First-principles data

Crystal & Symmetry & Functional & Remark & Result \\
\hline
magnesium molybdenum oxide MgMoO$_4$ & No. 63 & r²SCAN & - & m$_e$* 6.30 m0 \\
strontium platinum germanide SrPt$_3$Ge & No. 129 & r²SCAN & - & modulus of rigidity 55.3 GPa; E-modulus 146 GPa; ν 0.32; volumetric mass density 12.8 g/cm³; bulk modulus 130 GPa; universal anisotropy 0.32 \\
intermetallic FeCo$_8$ & No. 139 & r²SCAN & - & volume per atom 11 Å^3/atom \\
cesium potassium copper oxide Cs$_2$K$_4$Cu$_2$O$_5$ & No. 12 & r²SCAN & - & volume per atom 21 Å^3/atom \\
K3FeTe2O9 & P-3m1 & r²SCAN+U & - & Fe 3d projected DOS at the Fermi level (states/eV per Fe atom) 0.00; Te 5s projected DOS at the Fermi level (states/eV per Te atom) 0.003; Te 5p projected DOS at the Fermi level (states/eV per Te atom) 0.001; O 2p projected DOS at the Fermi level (states/eV per O atom) 0.051 \\
strontium platinum antimonide Sr$_2$Pt$_2$Sb & No. 71 & r²SCAN+rVV10 & - & incompressibility 82 GPa \\
Y2Ga3Si & Pmm2 & r²SCAN & - & elastic constant C$_{11}$ 129 GPa; elastic constant C$_{12}$ 39.5 GPa; elastic constant C$_{13}$ 39.6 GPa; elastic constant C$_{22}$ 201 GPa; elastic constant C$_{23}$ 63.3 GPa; elastic constant C$_{33}$ 207 GPa \\
Cs4CePm3S8 & R-3m & HSE & 4f levels left out & calculated band gap E$_g$ 2.7 eV \\
intermetallic Hf$_2$ZrMo & No. 123 & r²SCAN & - & C$_{abs}$/V of a small sphere in water (400–700 nm) 16 μm²/μm³; C$_{abs}$/V of a small sphere in water (700–1350 nm) 5.3 μm²/μm³ \\
Ra$_2$P$_2$S$_6$ & No. 14 & r²SCAN + spin-orbit coupling & - & bandgap (r2SCAN, SOC included) 3.48 eV \\
intermetallic ScCo$_4$Zn & No. 216 & r²SCAN & - & average Bader volume per Sc atom 10.2 Å³; average Bader volume per Co atom 13.3 Å³; average Bader volume per Zn atom 13.8 Å³ \\
Sr6Mg2N & Fm-3m & r²SCAN & - & magnetic moment on the magnesium atom 0.04 μB \\